Calculated properties

formula  space group  theory  result
GaKCs2F6  Fm-3m  r2SCAN  n(Cs 5p) per atom summed over filled states 5.9; Cs 5p-band center vs. VBM (occupied states) -4.31 eV; n(K 3p) per atom summed over filled states 6.0; K 3p-band center vs. VBM (occupied states) -9.41 eV; n(Ga 4s) per atom summed over filled states 0.4; Ga 4s-band center vs. VBM (occupied states) -4.12 eV
ordered Ba1.5Ca0.5Pt  C2/m  r2SCAN+rVV10  DOS at EF with SOC 0.44 per eV per atom